According to DFT (r2SCAN), ScNi2Ge2 (#139) has a ρλ product along [001] of 6.947 10⁻¹⁶ Ω m².
According to DFT (r2SCAN), IrTiGeSi (#99) (in the unit cell of RuIrGeSi) has an electronic density of states near the Fermi level (within about 0.2 eV) of 0.448 states/eV per atom, an average Fermi velocity of 4.303 10⁵ m/s, a directionally averaged bare plasma frequency of 4.866 eV, a Drude plasma frequency for light polarized in the basal plane of 5.073 eV, an unscreened plasma frequency along c of 4.423 eV and a product of resistivity and electron mean free path, averaged over directions of 12.56 10⁻¹⁶ Ω m².
At the HISS level, AlFe4VSi2 (#166) shows a theoretical lowest direct bandgap of 2.217 eV, a Voigt–Reuss–Hill shear modulus of 213.7 GPa, a Hill Young's modulus E_H of 515.3 GPa, a c11 of 580.2 GPa, a c12 of 152.2 GPa and a c13 of 145.4 GPa.
According to DFT (LDA), ZnCdMg2O4 (#115) (biaxial ε_∥ = +1%, (001) plane) has a V/N of 12.5 Å³/atom.
At the hybrid DFT (HSE06) level, GaInPSb (#25) (remark: without LO-TO splitting) shows a highest Γ-point phonon frequency of 323 cm⁻¹.
According to DFT (PBEsol), InAgAu2Cu (#156) has a unit-cell parameter a of 4.388 Å, a lattice constant c of 5.475 Å, a mass density of 12.37 g cm⁻³ and an avg. NN distance r_NN of 2.642 Å.
According to hybrid DFT (HSE06), Zr2HfTi (#123) (in the unit cell of ScHfZr2) has a theoretical E_gap of 0.00 eV.
At the DFT (LDA) level, ZnKAs (#129) shows an enthalpy of formation of -0.46 eV per atom.
At the hybrid DFT (HSE06) level, CaRh2Ge2 (I4/mmm) shows an enthalpy of formation of -0.96 eV per atom.
According to hybrid DFT (HSE06), CsSnBr3 (caesium tin bromide) (#140) (in the unit cell of CsPbBr3) has a theoretical E_gap of 1.29 eV.
At the PET-OMat-S (machine-learned potential) level, MgSnN2 (magnesium tin nitride) (#122) shows a V/N of 14.4 Å³/atom.
According to BEEF-vdW, Zr4C3N (Pm-3m) has an enthalpy of formation of -1.15 eV per atom.
At the SOGGA level, RuTaZr (#107) shows a V/N of 17.2 Å³/atom.
According to MS1, PtRuCaSi2 (#119) has an electronic density of states near the Fermi level (within about 0.2 eV) of 0.293 states/eV per atom.
At the DFT (r2SCAN) level, GaAlIn2P3As (#8) (biaxial ε_∥ = -0.5%, (010) plane) shows a lowest optical phonon frequency at Γ (imaginary shown as negative) of 67.02 cm⁻¹, an average high-frequency dielectric constant of 9.340 and a static refractive index n(0) averaged over directions of 3.056.
At the DFT (PBEsol) level, EuMoCoP2 (I-4m2) (on the lattice of EuFeCoP2) shows an avg. NN distance r_NN of 2.413 Å and an avg. NN distance at the Mo site (4 neighbors) of 2.283 Å.
According to DFT (r2SCAN), TaHfGe4 (#12) has a mass density of 10.57 g cm⁻³, an avg. NN distance r_NN of 2.774 Å, a unit-cell parameter a of 9.257 Å, a lattice constant b of 3.427 Å, a lattice constant c of 6.914 Å and a β angle of the conventional unit cell of 111.5 deg.
According to SevenNet-0 (machine-learned potential), Pd8CuCo (#65) has a lowest optical phonon frequency at Γ (imaginary shown as negative) of 78.63 cm⁻¹.
At the DFT (PBEsol) level, Zn3Ti2Hf (#164) shows an electronic density of states near the Fermi level (within about 0.2 eV) of 0.372 states/eV per atom, a Voigt–Reuss–Hill shear modulus of 54.07 GPa, a Hill Young's modulus E_H of 142.1 GPa, a c11 of 233.1 GPa, a c12 of 86.06 GPa and a c13 of 61.88 GPa.
At the DFT (PBEsol) level, Zn2Hg2Se3Te (#8) (in the unit cell of Cd2Zn2Se3Te) shows a theoretical E_gap of 0.00 eV.
At the DFT (r2SCAN) level, SnSi3O8 (P2/m) (remark: without LO-TO splitting) shows a highest Γ-point phonon frequency of 945 cm⁻¹.
At the HISS+SOC level, rock salt lanthanum monoxide shows an electronic density of states near the Fermi level (within about 0.2 eV) of 0.395 states/eV per atom and an average Fermi velocity of 9.179 10⁵ m/s.
At the DFT (PBEsol) level, Bi2GeTe4 (#12) shows a mass density of 7.245 g cm⁻³, an avg. NN distance r_NN of 2.999 Å, a unit-cell parameter a of 15.88 Å, a lattice constant b of 4.284 Å, a lattice constant c of 7.553 Å and a β angle of the conventional unit cell of 116.7 deg. Measurements on Bi2GeTe4 (hexagonal, R-3m) find a density of 7.54 g/cm³.
According to hybrid DFT (HSE06), Al3GaLa (#107) has a compression modulus of 75 GPa.